Computed values

Experiment gives CNb (Fm-3m) a work function of 4.02 eV (298 K). r2SCAN predicts that the rock-salt CNb(110) surface (space group Fm-3m) (9.4 Å thick layer) has a work function of 3.72 eV.

LDA gives Al4AsP2Sb (space group R3m) a theoretical E_gap of 0.27 eV.